First-principles data

With rVV10, we obtain for a nanosheet of Sn3VSSe7 in Pm, no. 6 (1-layer-thick film) a ΔHf of -0.28 eV atom⁻¹.
Calculations on In7Te10 in R32, no. 155 with r2SCAN+rVV10 yield a ΔHf of -0.42 eV atom⁻¹.
Calculations on Co2NdP2 in I4/mmm, no. 139 with TM (remark: doubtful: it includes the strain energy of another functional's geometry) yield a ΔHf of -1.07 eV atom⁻¹.
With HSE06, we obtain for Rh7In3 in C2/m (remark: doubtful: it includes the strain energy of another functional's geometry) a ΔHf of -0.32 eV atom⁻¹.
Calculations on AgSc3Mg2 in P4/mmm, no. 123 with optB88-vdW (remark: doubtful: it includes the strain energy of another functional's geometry) yield a ΔHf of -0.12 eV atom⁻¹.
With LDA, we obtain for Pd4ZrHf2Si4 in Immm, no. 71 (remark: doubtful: it includes the strain energy of another functional's geometry) a ΔHf of -0.95 eV atom⁻¹.
Calculations on ScRh6Ga5 in Cmmm with optB88-vdW (remark: doubtful: it includes the strain energy of another functional's geometry) yield a ΔHf of -0.72 eV atom⁻¹.
With PBEsol, we obtain for Bi3InSe6 in Cmc21 a ΔHf of -0.35 eV atom⁻¹.
Calculations on Pb6S2SeTe3 in C2/m, no. 12 with vdW-DF2 (remark: doubtful: it includes the strain energy of another functional's geometry) yield a ΔHf of -0.52 eV atom⁻¹.
Calculations on orthorhombic AlPdY with MS1 (remark: doubtful: it includes the strain energy of another functional's geometry) yield a ΔHf of -0.97 eV atom⁻¹.
Calculations on Ti8GaC4 in I4/m with MACE-MPA-0 (machine-learned potential) yield a ΔHf of -0.70 eV atom⁻¹.
Calculations on ZnLi3Co8Ge4 in I4/mmm, no. 139 with r2SCAN yield a ΔHf of 0.09 eV atom⁻¹.